Calculations on Mn2VGe [F-43m, #216] (transition: Curie) with r2SCAN disordered spins yield a Curie temperature TC in the mean-field approximation from the spin-disordered state of 1214 K.

With r2SCAN disordered spins, we obtain for Fe4CoSiB2 [I4/mcm] (transition: Curie) a Curie temperature TC in the mean-field approximation from the spin-disordered state of 966 K.